formula	space group	case	method	remark	result
Zr3MgO4N2	P1, no. 1	(011) facet	r²SCAN	-	surface energy 1.51 J/m2
MgSc5Si	P21/m, no. 11	-	r²SCAN	the magnetic order is undecided	net magnetic moment μ 0.13 μB/atom
AlAuPdHf	F-43m, no. 216	NM calculation	r²SCAN	-	modulus of rigidity (G) 17.4 GPa; modulus of elasticity in tension 50.3 GPa
B2O3	R-3c, no. 167	-	r²SCAN	-	calculated E_g (direct) 5.99 eV
VTe3	Cmcm, no. 63	(010) facet	r2SCAN+rVV10	-	surface energy 0.23 J/m2
SnAuF3	P-1, no. 2	-	r2SCAN+rVV10	-	ρ 7.82 g cm⁻³; signed distance to the hull of all other phases (positive above) 59 meV/atom; crystal binding energy relative to isolated atoms 4.04 eV/atom; N(E_F) 0.06 per eV per atom
Al2Co5Ca3Si5	Pmm2, no. 25	-	r²SCAN	-	ρ 4.37 g cm⁻³; signed distance to the hull of all other phases (positive above) 102 meV/atom; crystal binding energy relative to isolated atoms 4.48 eV/atom; N(E_F) 0.44 per eV per atom
Al2ZnSe4	C2/m, no. 12	-	a fit to the RPA's screening (on r2SCAN's bands)	-	inverse range of the dielectric screening 1.25 Å⁻¹